DFT results

Formula  Space group  Case  Functional  Remark  Calculated direct gap E<sub>g</sub>,dir [eV]  lab value
Mg3ZnO4  R-3m  (11-20) surface, 7.5 Å film  DFT (PBEsol)  -  1.360  -
CdI2-type magnesium iodide  -  atomically thin sheet, 4-layer stack  HSE06@PBE  -  4.853  -
Tl<sub>2</sub>ClI  Amm2  atomically thin sheet, 2-layer stack  DFT (LDA)  -  1.564  -
InGa<sub>2</sub>PAs<sub>2</sub>(11-20) surface  P3m1  6.1 Å thick film  DFT (r2SCAN)  -  0.906  -
Ga<sub>3</sub>AlP<sub>2</sub>As<sub>2</sub>(010) surface  Cm  3.9 Å thick film  HSE06@PBE  -  2.675  -
Sn<sub>3</sub>SSe<sub>2</sub>(10-10) surface  P-3m1  7.2 Å thick film  hybrid DFT (HSE06)  -  1.267  -
In<sub>3</sub>P<sub>2</sub>As(100) surface  Imm2  8.3 Å thick film  HSE06@PBE  -  1.838  -
argutite (germanium oxide)  -  (100)-oriented surface, 11.2 Å thick film  HSE06@PBE  -  3.501  bulk GeO2 (rutile, P42/mnm): band gap 4.68 eV
Na2LiGa3S3Se3  P31m  (10-10) surface, 5.6 Å film  DFT (PBE)  doubtful: the cells may differ in a second way, such as a distortion that only some of them made, so their differences needn't come from the stated change  2.214  -
SrCaTe<sub>2</sub>(110) surface  P4/mmm  12.9 Å thick film  PBEsol+D3(BJ)  -  1.822  -
SrBiO<sub>2</sub>Br(100) surface  Cmcm  11.7 Å thick film  DFT (PBE)  -  1.530  -
MgCd<sub>2</sub>ZnS<sub>4</sub>(11-20) surface  P3m1  10.0 Å thick film  DFT (PBEsol)  -  2.076  -